Formula & Symmetry & Theory & Remark & Highest optical phonon frequency at Γ [cm-1] \\
\hline
orthorhombic ZnMgBr4 & Cmmm & SevenNet-l3i5 (machine-learned potential) & without LO-TO splitting & 278 \\